First-principles data

compound; symmetry; system; functional; remark; result
interstitial carbon near the interfaces of SiO2 with the two polar faces of 4H-SiC (model 3); -; 1.5 Å into the 4H-SiC from interface 1, the Si face, (0001), of 4H-SiC against SiO2, bonded to 2 C + 1 Si at charge +2, bonded to 1 C + 3 Si at charge -2, Fermi level at the VBM of 4H-SiC, against graphite; r²SCAN; "one site in one model; the defect moves or rebonds away from this site; its depth differs with its charge; not checked against measurements"; formation energy (charge +1) 3.57 eV
NiSi2; Fm-3m; neutral Si vacancy, chemical potentials bounded by the elemental phases or spontaneous vacancy formation, competing compounds not considered; RPBE on r2SCAN geometries; not checked against measurements; "formation energy (Ni-rich) 0.12 eV; formation energy (Si-rich) 0.59 eV"
an Al vacancy near the interface of pseudomorphic Al0.25Ga0.75N on GaN(0001); -; 6.1 Å into the Al0.25Ga0.75N from interface 2, the N face, (000-1), of GaN against Al0.25Ga0.75N, at a site bonded to 4 N, Fermi level at the VBM of GaN, against fcc Al; HSE06; "one site in one model; a hybrid's energy for a metal is a doubtful reference; not checked against measurements"; "formation energy (charge 0) 9.72 eV; formation energy (charge -1) 11.07 eV; formation energy (charge -2) 12.82 eV"
CH2OH adsorbed on Ir(111) precovered with 3.9 CO per nm²; -; 1.03 nm² cell; r2SCAN+rVV10//rev-vdW-DF2; the same calculation in rev-vdW-DF2 missed its lab check on clean surfaces; "formation energy (against CH4(g), H2O(g) and H2(g)) 0.83 eV; change in adsorption energy from the clean surface (positive if weaker) 0.15 eV"